ScMnGe (space group P-62m) by optPBE-vdW -> E_form -0.56 eV per atom
InScAl2N4 (space group I-4m2) by optB86b-vdW (remark: doubtful: it includes the strain energy of another functional's geometry) -> E_form -1.07 eV per atom
Ag3VSSe3 (space group R3m) by MS2 (remark: doubtful: it includes the strain energy of another functional's geometry) -> E_form -0.28 eV per atom
KMn2F7 (space group Cmmm) by DFT (PBEsol) -> E_form -2.46 eV per atom
Mg2Cd2HgTe5 (space group Cm) by DFT (PBEsol) -> E_form -0.50 eV per atom
RuS2 (space group P63/mmc) by r2SCAN+D3(BJ) -> E_form -0.28 eV per atom; vs lab value: RuS2 (Pa-3): formation enthalpy = -47 kcal/mol, or -0.679 eV/atom (298 K)
Sn4Ge2S3Te3 (space group P2/m) by DFT (LDA) (remark: doubtful: it includes the strain energy of another functional's geometry) -> E_form -0.21 eV per atom
PbPdSe2O6 (space group C2/c) by DFT (PBEsol) -> E_form -0.91 eV per atom